Calculated properties

With one-shot HSE06 on r2SCAN+rVV10 orbitals and geometries, we obtain for an unsupported 6-cation-layer slab model of the (0001) surface of α-Ga2O3 (corundum, R-3c) (indices for (a, b, c) = (5.0, 5.0, 13.4) Å, 1 H2O(ads) per 22 Å² on each side) (remark: not checked against measurements) an energy relative to the bulk β (C2/m) phase and free H2O at 0 K of 129.5 meV per cation and an energy of the crystal that it was cut from relative to the bulk β (C2/m) phase of 72.4 meV per cation.